{"formula": "a shorted capacitor of wurtzite Ga0.67Sc0.33N (0001) between Si-ended CoSi2(111) electrodes", "case": "8 cation planes thick, ordered alloy with zigzag chains of the rarer cation, fluorite-type CoSi2 strained to fit the film, abrupt single-domain model, planes counted from the interface that the polarization points away from", "xc": "r2SCAN+rVV10", "remark": "not checked against measurements", "LDOS at E_F (cation plane 7) [per eV per cation]": 0.0082, "LDOS at E_F (cation plane 8) [per eV per cation]": 0.079}
{"formula": "(001)-oriented polar orthorhombic Hf₀.₅Zr₀.₅O₂ (space group Pca2_1) between short-circuited (0001)-oriented titanium electrodes", "case": "8 cation planes thick, ordered alloy, hcp Ti strained to fit the film, abrupt single-domain model, polarization counted from cubic fluorite, polarized from bottom to top, with one O moved from the film's outermost layer into the electrode at the top interface, one per 79 Å², neutral cell, planes counted from the interface that the polarization points away from", "xc": "r2SCAN+rVV10", "remark": "not checked against measurements; the film became distorted at an interface", "LDOS at E_F (cation plane 7) [per eV per cation]": 0.068, "LDOS at E_F (cation plane 8) [per eV per cation]": 0.24}
{"formula": "shorted capacitor of wurtzite Al0.67Sc0.33N (0001) on Pt(111) and under Zr-ended ZrN(111)", "case": "8 cation planes thick, ordered alloy with zigzag chains of the rarer cation, fcc Pt and rock-salt ZrN strained to fit the film, abrupt single-domain model, polarized away from the top interface, planes counted from the interface that the polarization points away from", "xc": "r2SCAN+rVV10", "remark": "not checked against measurements", "LDOS at E_F (cation plane 7) [per eV per cation]": 0.010, "LDOS at E_F (cation plane 8) [per eV per cation]": 0.020}
{"formula": "Al(001)/P4mm-PbTiO₃(001)/Al(001) junction in short circuit", "case": "16 cation planes, lower termination TiO₂, upper termination PbO, face-centered cubic Al epitaxially strained to the film, no intermixing, single domain, P away from the lower interface, planes counted from the lower interface, from which P points away", "xc": "r2SCAN+rVV10", "remark": "not checked against measurements", "LDOS at E_F (cation plane 7) [per eV per cation]": 0.039, "LDOS at E_F (cation plane 8) [per eV per cation]": 0.00014, "LDOS at E_F (cation plane 9) [per eV per cation]": 0.0079, "LDOS at E_F (cation plane 10) [per eV per cation]": 3e-05, "LDOS at E_F (cation plane 11) [per eV per cation]": 0.0013, "LDOS at E_F (cation plane 12) [per eV per cation]": 0.00019}
{"formula": "orthorhombic (Pca2_1) Hf₀.₅Zr₀.₅O₂(001) ferroelectric capacitor with Ti-terminated TiN(111) electrodes at zero bias", "case": "8 cation planes thick, ordered alloy, rock-salt TiN strained to fit the film, abrupt single-domain model, polarization counted from cubic fluorite, with Sc in place of all the outermost cations and 1/2 O removed for each outermost cation at its top interface, polarized away from the top interface, planes counted from the interface that the polarization points away from", "xc": "r2SCAN+rVV10", "remark": "not checked against measurements; the film became distorted at an interface", "LDOS at E_F (cation plane 7) [per eV per cation]": 0.037, "LDOS at E_F (cation plane 8) [per eV per cation]": 0.29}
{"formula": "orthorhombic (Pca2_1) ZrO₂(001) ferroelectric capacitor with Ti-terminated TiN(111) electrodes at zero bias", "case": "8 cation planes thick, rock-salt TiN strained to fit the film, abrupt single-domain model, polarization counted from cubic fluorite, with 1 O added for each outermost cation at its top interface, polarized away from the top interface, planes counted from the interface that the polarization points away from", "xc": "r2SCAN+rVV10", "remark": "not checked against measurements", "LDOS at E_F (cation plane 7) [per eV per cation]": 0.074, "LDOS at E_F (cation plane 8) [per eV per cation]": 0.23}
{"formula": "(0001)-oriented wurtzite AlN between shorted (001)-oriented chromium electrodes", "case": "8 cation planes thick, bcc Cr strained to fit the film, abrupt single-domain model, planes counted from the interface that the polarization points away from", "xc": "r2SCAN+rVV10", "remark": "not checked against measurements", "LDOS at E_F (cation plane 7) [per eV per cation]": 0.0053, "LDOS at E_F (cation plane 8) [per eV per cation]": 0.017}
{"formula": "metal–ferroelectric–metal stack (P4mm PbZr₀.₅Ti₀.₅O₃ (001) film, NiAl (001) electrodes with Ni termination, short-circuited)", "case": "16 cation planes thick, ending in (Zr,Ti)O2 below and PbO above, ordered alloy, CsCl-type NiAl strained to fit the film, abrupt single-domain model, polarized toward the top interface, planes counted from the interface that the polarization points away from", "xc": "r2SCAN+rVV10", "remark": "not checked against measurements", "LDOS at E_F (cation plane 7) [per eV per cation]": 2.2e-06, "LDOS at E_F (cation plane 8) [per eV per cation]": 5e-06, "LDOS at E_F (cation plane 9) [per eV per cation]": 1.9e-06, "LDOS at E_F (cation plane 10) [per eV per cation]": 3.6e-05, "LDOS at E_F (cation plane 11) [per eV per cation]": 4.5e-05, "LDOS at E_F (cation plane 12) [per eV per cation]": 0.00041}
{"formula": "(001)-oriented polar orthorhombic ZrO₂ (space group Pca2_1) between short-circuited (110)-oriented tungsten electrodes", "case": "8 cation planes thick, bcc W strained to fit the film, abrupt single-domain model, polarization counted from cubic fluorite, with 1 O removed for each outermost cation at its top interface, polarized away from the top interface, planes counted from the interface that the polarization points away from", "xc": "r2SCAN+rVV10", "remark": "not checked against measurements", "LDOS at E_F (cation plane 7) [per eV per cation]": 0.0065, "LDOS at E_F (cation plane 8) [per eV per cation]": 0.17}
{"formula": "capacitor at V = 0 (film: wurtzite Al₀.₈₆Sc₀.₁₄N (0001), both electrodes: NbN (111) with N termination)", "case": "8-cation-plane film, zigzag-chain ordered alloy, rock-salt NbN electrodes strained in-plane to match the film, single domain, plane 1 at the interface that P points away from", "xc": "r2SCAN+rVV10", "remark": "not checked against measurements; an electrode reconstructed; an interface reacted", "LDOS at E_F (cation plane 7) [per eV per cation]": 0.00067, "LDOS at E_F (cation plane 8) [per eV per cation]": 0.0032}
{"formula": "a shorted capacitor of polar (Pca21) ZrO2 (001) between Ir(110) electrodes", "case": "8 cation planes thick, fcc Ir strained to fit the film, abrupt single-domain model, polarization counted from cubic fluorite, polarized from bottom to top, with one O moved from the film's outermost layer into the electrode at the top interface, one per 80 Å², neutral cell, planes counted from the interface that the polarization points away from", "xc": "r2SCAN+rVV10", "remark": "not checked against measurements; an electrode reconstructed; the defect may be spread over several sites", "LDOS at E_F (cation plane 7) [per eV per cation]": 0.0040, "LDOS at E_F (cation plane 8) [per eV per cation]": 0.080}
{"formula": "shorted capacitor of polar (Pca21) Hf0.5Zr0.5O2 (001) on Ti-ended TiN(111) and under Ta(110)", "case": "8 cation planes thick, ordered alloy, rock-salt TiN and bcc Ta strained to fit the film, abrupt single-domain model, polarization counted from cubic fluorite, polarized toward the top interface, planes counted from the interface that the polarization points away from", "xc": "r2SCAN+rVV10", "remark": "not checked against measurements", "LDOS at E_F (cation plane 7) [per eV per cation]": 0.013, "LDOS at E_F (cation plane 8) [per eV per cation]": 0.22}